{"formula": "the reaction Rh(CH2CHCH2)2* → Rh(CH2CHCH2)(CH2CHCH)* + H* on Rh(100)", "xc": "r2SCAN+rVV10//rev-vdW-DF2", "remark": "the same calculation in rev-vdW-DF2 missed its lab check", "transition-state energy relative to the adsorbed reactant [eV]": 0.42}
{"formula": "the reaction H2O2* → OOH* + H* on Mo(110) precovered with 2.3 (EtCp) per nm²", "case": "1.75 nm² cell", "xc": "optB88-vdW//rev-vdW-DF2", "remark": "the same calculation in rev-vdW-DF2 missed its lab check on clean surfaces' barriers; an adsorbed state may be short-lived; only an estimate, as no saddle converged; the top lies below the separated reactants or products", "transition-state energy relative to the adsorbed reactant [eV]": -0.01}
{"formula": "elementary reaction cyclo[CH2CH2CH2CH2CH2CH]_ads → cyclo[CH2CH2CH2CH2CHCH]_ads + H_ads over Si/Ti-terminated C54-type TiSi2(131) (axis setting a < b < c)", "xc": "rev-vdW-DF2", "remark": "this method missed its lab check", "transition-state energy relative to the adsorbed reactant [eV]": 0.78}
{"formula": "CH3CH(CH3)OH* → CH3C(CH3)OH* + H* on Ru(0001) precovered with 1.3 hfac nm⁻²", "case": "1.59 nm² cell, hfac: hexafluoroacetylacetonate", "xc": "rev-vdW-DF2", "remark": "this method missed its lab check on clean surfaces' barriers", "transition-state energy relative to the adsorbed reactant [eV]": 0.92}
{"formula": "Ti5Si3(0001), Si/Ti-terminated: cyclo[CH(SiH2)CHCHCHCH]* → cyclo[CH(SiH)CHCHCHCH]* + H*", "xc": "RPBE//rev-vdW-DF2", "remark": "the program warned about an electronic state; the barrier may be too low, as DFT didn't follow the whole path", "transition-state energy relative to the adsorbed reactant [eV]": 0.66}
{"formula": "CH3CH(CH3)CH3(a) → CH3CH(CH2)CH3(a) + H(a) on the Al-terminated (10-11) face of Ni2Al3", "xc": "rev-vdW-DF2", "remark": "this method missed its lab check", "transition-state energy relative to the adsorbed reactant [eV]": 1.20, "transition-state energy relative to the gas-phase reactant [eV]": 0.80}
{"formula": "scission of surface-bound CH3OH into surface-bound CH3 and OH on the Co/Si termination of CoSi2(110)", "xc": "rev-vdW-DF2", "remark": "this method missed its lab check", "transition-state energy relative to the adsorbed reactant [eV]": 1.18, "transition-state energy relative to the gas-phase reactant [eV]": 0.51}
{"formula": "AlH(CH3)2* dissociation to Al(CH3)2* + H* on the RuAl(110) surface exposing both Al and Ru", "xc": "r2SCAN+rVV10//rev-vdW-DF2", "remark": "the same calculation in rev-vdW-DF2 missed its lab check; it probably has a faster way to split; the slab's lower magnetic state isn't used", "transition-state energy relative to the adsorbed reactant [eV]": 0.41, "transition-state energy relative to the gas-phase reactant [eV]": -2.79}